Al diffusion along the Σ13 (510)[001] symmetric tilt grain boundary in bcc Mo; PBEsol (remark: the same calculation in r2SCAN missed its lab check); segregation energy from its most stable site in bulk Mo (negative if bound): -0.25 eV